First-principles data

## C12H12Eu2O16 (P-1, no. 2)
r2SCAN+rVV10 results
hole mass (at 9° from [10−1]): 8.9 m_e
hole mass (at 26° from [1−11]): 23 m_e
hole mass (at 20° from the normal to the ac plane): 44 m_e